Simulation summary

crystal	case	theory	remark	+2/0 CTL relative to the ZnO VBM [eV]
near-interface oxygen vacancy in the a-Al2O3/ZnO(11-20) stack	interface 2, 5.6 Å into ZnO, 4×Zn coordination	DFT-r2SCAN	one site in one model; the same calculation in HSE06 missed its lab check	0.67